Calculated properties

[r2SCAN meta-GGA] amorphous Al₀.₆₂B₀.₃₂Mg₀.₀₆O₁.₄₇ (remark: a learned potential made the glass): static relative permittivity = 7.41
[r2SCAN meta-GGA] a-Si0.36Na0.3B0.22Ba0.12Ox (remark: a learned potential made the glass): static relative permittivity = 6.40
[r2SCAN meta-GGA] amorphous Ga75Ge25 oxide (remark: a learned potential made the glass): static relative permittivity = 10.7
[r2SCAN meta-GGA] amorphous Sn₀.₅₇Zn₀.₂Ga₀.₁₄Al₀.₀₉O₁.₆₉ (remark: a learned potential made the glass): static relative permittivity = 13.4
[r2SCAN meta-GGA] amorphous Hf55Mg40La5 oxide (remark: a learned potential made the glass): static relative permittivity = 16.7
[r2SCAN meta-GGA] amorphous In64Sn29Zr7 oxide (remark: a learned potential made the glass): static relative permittivity = 16.7
[r2SCAN meta-GGA] amorphous Ga₀.₄Sn₀.₃₄Zn₀.₂₆O₁.₅₄ (remark: a learned potential made the glass): static relative permittivity = 13.3
[r2SCAN meta-GGA] amorphous As27Ge13Se52Te8 (remark: a learned potential made the glass): static relative permittivity = 10.7
[r2SCAN meta-GGA] amorphous Sn₀.₆₂In₀.₂₇Al₀.₁₁O₁.₈₁ (remark: a learned potential made the glass): static relative permittivity = 14.0
[r2SCAN meta-GGA] amorphous Ga₀.₃₆Zn₀.₂₅Sn₀.₂₁In₀.₁₈O₁.₄₈ (remark: a learned potential made the glass): static relative permittivity = 14.8
[r2SCAN meta-GGA] amorphous Si₀.₈₉Mg₀.₁₁Ox (remark: a learned potential made the glass): static relative permittivity = 4.39
[r2SCAN meta-GGA] amorphous Se₀.₃₄Sb₀.₃₃Te₀.₃₃ (remark: a learned potential made the glass): static relative permittivity = 32.3
[r2SCAN meta-GGA] amorphous Ti64Y36 oxide (remark: a learned potential made the glass): static relative permittivity = 23.9
[r2SCAN meta-GGA] amorphous Al₀.₄₁Zn₀.₃₉B₀.₂O₁.₃₁ (remark: a learned potential made the glass): static relative permittivity = 8.91
[r2SCAN meta-GGA] amorphous Si₀.₅₉Zr₀.₂₄Al₀.₁₇O₁.₉₂ (remark: a learned potential made the glass): static relative permittivity = 7.01
[r2SCAN meta-GGA] amorphous SiBNH (atomic ratio Si:B:N:H = 28:35:10:27, 2.365 g/cc) (remark: a learned potential made the glass): static relative permittivity = 12.9
[r2SCAN meta-GGA] amorphous Nb33Al29Ti20Ge18 oxide (remark: a learned potential made the glass): static relative permittivity = 14.6
[r2SCAN meta-GGA] amorphous Ti₀.₇₄Ba₀.₂₆O₁.₇₄ (remark: a learned potential made the glass): static relative permittivity = 22.7
[r2SCAN meta-GGA] amorphous Ta₀.₃₁Ti₀.₂₇Zr₀.₂₇Y₀.₁₅O₂.₀₈ (remark: a learned potential made the glass): static relative permittivity = 21.8
[r2SCAN meta-GGA] amorphous In₀.₃Mg₀.₃Sn₀.₂₄W₀.₁₆O₁.₇₁ (remark: a learned potential made the glass): static relative permittivity = 14.8
[r2SCAN meta-GGA] amorphous Si₀.₁₉La₀.₁₁Te₀.₇O₁.₉₅ (remark: a learned potential made the glass): static relative permittivity = 16.8
[r2SCAN meta-GGA] amorphous Te₀.₄₅Sb₀.₂₂Ge₀.₁₇Si₀.₁₆ (remark: a learned potential made the glass): static relative permittivity = 22.3
[r2SCAN meta-GGA] amorphous silicon aluminum oxynitride (Si₀.₇Al₀.₃O₀.₆₃₆N₀.₈₀₉) (remark: a learned potential made the glass): static relative permittivity = 8.34
[r2SCAN meta-GGA] amorphous Al₀.₈₂La₀.₁₃Hf₀.₀₅Ox (remark: a learned potential made the glass): static relative permittivity = 10.6
[r2SCAN meta-GGA] amorphous hafnium zirconium oxynitride (Hf₀.₇₃Zr₀.₂₇O₁.₀₂₁N₀.₆₅₃) (remark: a learned potential made the glass): static relative permittivity = 25.9
[r2SCAN meta-GGA] amorphous Si₀.₅₃Al₀.₃₅Y₀.₁₂O₁.₇₆ (remark: a learned potential made the glass): static relative permittivity = 6.71
[r2SCAN meta-GGA] amorphous Al₀.₆₂Hf₀.₂₄Mg₀.₁₄O₁.₅₅ (remark: a learned potential made the glass): static relative permittivity = 10.8
[r2SCAN meta-GGA] amorphous Sn₀.₆₅In₀.₂₆Al₀.₀₉O₁.₈₂ (remark: a learned potential made the glass): static relative permittivity = 14.4
[r2SCAN meta-GGA] amorphous Ge₀.₃₄Se₀.₃₃Te₀.₃₃ (remark: a learned potential made the glass): static relative permittivity = 14.9
[r2SCAN meta-GGA] amorphous Al59Hf28Zr13 oxide (remark: a learned potential made the glass): static relative permittivity = 14.5
[r2SCAN meta-GGA] amorphous InGaSnOx (In:Ga:Sn = 41:39:20) (remark: a learned potential made the glass): static relative permittivity = 13.4
[r2SCAN meta-GGA] amorphous Zn80Ga14Sn6 oxide (remark: a learned potential made the glass): static relative permittivity = 12.4